{"compound": "Ta4MoSi3C8", "space_group": "P3m1", "method": "r2SCAN meta-GGA", "density of states within about 0.4 eV of the Fermi level [states/eV per atom]": 0.401}
{"compound": "SrCa7Ni4", "space_group": "P1", "system": "+4.5% biaxial strain in the (100) plane, other dimensions held", "method": "HSE06 hybrid DFT", "density of states within about 0.4 eV of the Fermi level [states/eV per atom]": 0.596, "energy relative to the unstrained cell [meV/atom]": 18.42, "mean in-plane stress, positive in tension [GPa]": 1.898}
{"compound": "Ba3Cu6SiGe2", "space_group": "C2/m", "system": "+1.5% equibiaxial strain in (001)", "method": "r2SCAN meta-GGA", "density of states within about 0.4 eV of the Fermi level [states/eV per atom]": 0.374, "mean in-plane stress, positive in tension [GPa]": 2.629}
{"compound": "Hf6MnAsP", "space_group": "P-6", "system": "spin-paired calculation", "method": "DFT-LDA", "density of states within about 0.4 eV of the Fermi level [states/eV per atom]": 0.831}
{"compound": "MnAl12", "space_group": "Im-3", "system": "-0.75% uniaxial strain along [111]", "method": "DFT (PBEsol)", "density of states within about 0.4 eV of the Fermi level [states/eV per atom]": 0.295, "energy relative to the unstrained cell [meV/atom]": 0.497, "uniaxial stress, positive in tension [GPa]": -1.336}
{"compound": "Ru6CoSi7", "space_group": "P4/mmm", "method": "HSE06 hybrid DFT", "density of states within about 0.4 eV of the Fermi level [states/eV per atom]": 0.150, "shear modulus (Hill average) [GPa]": 93.03, "Young's modulus (Hill average) [GPa]": 251.8, "elastic constant C11 [GPa]": 539.3, "elastic constant C12 [GPa]": 163.8, "elastic constant C13 [GPa]": 149.6}
{"compound": "Ca2V3O8", "space_group": "C2/m", "system": "-0.75% equibiaxial strain in (001)", "method": "DFT (PBEsol)", "density of states within about 0.4 eV of the Fermi level [states/eV per atom]": 0.507, "spin polarisation near the Fermi level [%]": 70.71, "largest spin moment on one atom [μB]": 0.851, "energy relative to the unstrained cell [meV/atom]": 1.984, "mean in-plane stress, positive in tension [GPa]": -0.893}
{"compound": "simple hexagonal Si", "space_group": "P6/mmm", "system": "started as Cmcm", "method": "PBEsol+D3", "density of states within about 0.4 eV of the Fermi level [states/eV per atom]": 0.390, "energy relative to the P6/mmm structure [meV/atom]": 2.42}
{"compound": "FePtF6", "space_group": "P-31c", "system": "ferromagnetically ordered", "method": "DFT-LDA", "density of states within about 0.4 eV of the Fermi level [states/eV per atom]": 0.431, "spin polarisation near the Fermi level [%]": -94.25, "largest spin moment on one atom [μB]": 3.766}
{"compound": "Ta2WSnS8", "space_group": "Cm", "method": "vdW-DF3-opt1", "density of states within about 0.4 eV of the Fermi level [states/eV per atom]": 0.389}
{"compound": "Y2Ir6Al3B", "space_group": "P-6m2", "method": "HSE06 hybrid DFT", "density of states within about 0.4 eV of the Fermi level [states/eV per atom]": 0.335}
{"compound": "HfZr5S6", "space_group": "P-62m", "method": "DFT (PBEsol)", "density of states within about 0.4 eV of the Fermi level [states/eV per atom]": 0.402, "shear modulus (Hill average) [GPa]": 54.38, "Young's modulus (Hill average) [GPa]": 143.1, "elastic constant C11 [GPa]": 176.2, "elastic constant C12 [GPa]": 109.5, "elastic constant C13 [GPa]": 91.82}